Computed values

[r2SCAN+rVV10 on rescaled r2SCAN geometries] TiAl3 (I4/mmm), Cl trapped at a vacancy of Al, the lowest of the inequivalent Al sites, Cl next to 4 Ti and 8 Al (remark: not checked against measurements): ZPE-uncorrected E_bind(Cl_i–vacancy) with attraction taken as positive = 5.03 eV, zero-point-corrected vacancy binding energy E_bind of interstitial Cl (ZPE from r2SCAN, positive when binding is favorable) = 5.05 eV
[PBEsol on rescaled r2SCAN geometries] Cu (Fm-3m), Cl–vacancy complex, Cl adjacent to 12 Cu (remark: not checked against measurements; the small cell strains the interstitial, raising its energy): ZPE-uncorrected E_bind(Cl_i–vacancy) with attraction taken as positive = 3.70 eV, zero-point-corrected vacancy binding energy E_bind of interstitial Cl (ZPE from r2SCAN, positive when binding is favorable) = 3.73 eV
[r2SCAN+rVV10 on rescaled r2SCAN geometries] Pt (Fm-3m), Cl–vacancy complex, Cl adjacent to 9 Pt (remark: not checked against measurements; run without spin, though r2SCAN would give the crystal moments; the small cell strains the interstitial, raising its energy): ZPE-uncorrected E_bind(Cl_i–vacancy) with attraction taken as positive = 3.48 eV, zero-point-corrected vacancy binding energy E_bind of interstitial Cl (ZPE from r2SCAN, positive when binding is favorable) = 3.52 eV
[RPBE] Ni (Fm-3m), Cl trapped at a vacancy, ferromagnetic, Cl next to 12 Ni (remark: not checked against measurements): ZPE-uncorrected E_bind(Cl_i–vacancy) with attraction taken as positive = 3.51 eV, E_bind(Cl_i–vacancy) incl. ZPE (attraction positive) = 3.56 eV
[r2SCAN+rVV10 on rescaled r2SCAN geometries] Al3Sc (Pm-3m), bound Cl–vacancy pair, with the vacancy on the Al site,, Cl coordinated by 8 Al and 4 Sc (remark: not checked against measurements): ZPE-uncorrected E_bind(Cl_i–vacancy) with attraction taken as positive = 3.49 eV, zero-point-corrected vacancy binding energy E_bind of interstitial Cl (ZPE from r2SCAN, positive when binding is favorable) = 3.52 eV
[RPBE on rescaled r2SCAN geometries] ZrN (Fm-3m), bound Cl–vacancy pair, with the vacancy on the N site,, Cl coordinated by 6 Zr and 12 N (remark: not checked against measurements; the small cell strains the interstitial, raising its energy): ZPE-uncorrected E_bind(Cl_i–vacancy) with attraction taken as positive = 5.18 eV, zero-point-corrected vacancy binding energy E_bind of interstitial Cl (ZPE from r2SCAN, positive when binding is favorable) = 5.19 eV